Simulation summary

amorphous HfO2 on amorphous SiO2, Hf atom (bonded to 8 O at 2.03 to 2.80 Å; bonded to the added O; 2.1 Å into the amorphous HfO2 from the interface) at interstitial O (charge -2; 2.8 Å into the amorphous HfO2 from the interface) in a stack; HSE06 ΔSCF (remark: atoms' shifts narrowly missed their lab check; one small model of the interface; includes a wider rearrangement of the stack; atoms move off their sites; the frozen core made Hf's shifts 21% too large in test molecules); ΔBE(Hf 4f) vs. the interior mean of defect-free amorphous HfO2 -0.57 eV
a-HfO2/1L-MoS2 heterostructure, Hf atom (bonded to 5 O at 1.95 to 2.31 Å and 1 S at 2.52 Å; 2.3 Å from the defect's centre; 2.2 Å into the amorphous HfO2 from the interface) at an O vacancy (charge 0; 1.1 Å into the amorphous HfO2 from the interface) in a stack; PBEsol ΔSCF on HSE06+D3(BJ) geometries (remark: atoms' shifts narrowly missed their lab check; one small model of the interface; includes a wider rearrangement of the stack; atoms move off their sites; the frozen core made Hf's shifts 21% too large in test molecules); ΔBE(Hf 4f) vs. the interior mean of defect-free amorphous HfO2 -0.75 eV; Hf 4f ΔBE (initial-state part, ref. mean BE inside a-HfO2 without the defect) -0.60 eV; final-state shift ΔEFS(Hf 4f) vs. the mean line inside a-HfO2 without the defect -0.15 eV
Hf0.5Zr0.5O2 (orthorhombic, (100) orientation) on SiO2 (amorphous), Hf atom (bonded to 7 O at 2.07 to 2.25 Å; 5.8 Å from the defect's centre; 3.7 Å into the orthorhombic Hf0.5Zr0.5O2 from the interface) at interstitial H (charge +1; 3.9 Å into the orthorhombic Hf0.5Zr0.5O2 from the interface) in a stack; PBEsol ΔSCF on HSE06 geometries (remark: atoms' shifts narrowly missed their lab check; one small model of the interface; the alloy is an ordered stand-in; the frozen core made Hf's shifts 21% too large in test molecules); defect-induced shift in the Hf 4f binding energy of the same atom 0.10 eV; initial-state contribution to the Hf 4f core-level shift relative to the same atom without the defect 0.11 eV; contribution of final-state screening to the hafnium 4f XPS shift compared with the same atom without the defect -0.01 eV